MnRhTeO6 (P-31c) | r2SCAN+U | Te–O nearest-neighbor distance 1.94 Å | Rh–O nearest-neighbor distance 1.99 Å | Mn–O nearest-neighbor distance 2.16 Å